- LiCuClBr(11-20) slab [P3m1], 3.9 Å thick: PET-OMAD-S (machine-learned potential) E_surf 0.12 J m-2
- Al3AsSb2 [P3m1], (11-20) surface, 8.5 Å film: MACE-MPA-0+D3(BJ) (machine-learned potential) E_surf 0.72 J m-2
- gold [Fm-3m]: EAM (force field) GH 30.07 GPa, VRH-averaged elastic modulus E 84.43 GPa, C11 168.8 GPa, C12 135.3 GPa, C44 44.49 GPa, ν (Hill average) 0.404 [observed: shear modulus 27.8 GPa (298 K), Young's modulus 78 GPa (293 K), C11 191 GPa (fcc), C12 157 GPa (single crystal, 298 K, adiabatic), C44 42.2 GPa (fcc), Poisson's ratio 0.44 (293 K)]
- TaWO₄ [Cmmm], Cl replacing O (Cl_{O}) (next to 2 Ta and 1 W), substituted fraction x = 1/16: PBEsol (remark: doubtful: the cell isn't fully relaxed) substitution energy E_sub 4.34 eV
- AlBN2 [P-4m2], neutral N vacancy, under -1.2% of biaxial strain in the (001) plane, 64-atom cell: r2SCAN total magnetization of the cell 1 μB, maximum local spin moment 0.152 μB
- AgCl, (110) film, about 10 Å thick, with Au for the outermost Ag: PBE+D3(BJ) (remark: doubtful) N(E) within ~0.2 eV of EF 0.130 states/eV per atom
- GaTeCl [Pnnm]: LDA electron band mass 0.25 m_0
- chromium tantalate [Cmmm], Nb replacing Ta (Nb_{Ta}), substituted fraction x = 1/4: PW91 (remark: doubtful: it includes the strain energy of another functional's geometry) substitution energy E_sub 0.68 eV
- boron nitride(110) slab [F-43m], 12.8 Å thick: HSE06@PBE theoretical bandgap 3.98 eV [observed: bulk BN (cubic, F-43m): band gap 6.0 eV (uncertainty 0.5 eV, X-ray emission spectra)]
- In₂AgSn [P4/mmm]: PBEsol (remark: doubtful) average Fermi velocity 7.923 10⁵ m/s
- Mg₂GeSiN₄ [Pc]: PBEsol mean separation ⟨d⟩ between germanium and its 4 closest neighbors 1.864 angstrom
- Ni₇Si₄ [P-6m2]: PBE (remark: doubtful: the average over energy may be far from the value at the Fermi level itself, and can even change the other way) N(E) within ~0.4 eV of EF 0.502 states/eV per atom
- 1T-hafnium disulphide, 2D sheet, 2-layer-thick film: HSE06@PBE E_vac − E_CBM 4.81 eV
- BiP₂V₃C₆, 2D sheet: optB88-vdW (remark: doubtful) E_vac − E_CBM 5.80 eV
- ZrCuSi₂(100) slab [P4/nmm], 3.7 Å thick: AM05 (remark: doubtful: it includes the strain energy of another functional's geometry) E_surf 2.07 J m-2
- Ge₃Si₃N₈ [P-6], neutral Si vacancy (V_{Si}), 42-atom cell, chemical potentials of the pure elements: MACE-MPA-0+D3(BJ) (machine-learned potential) defect formation energy 11.46 eV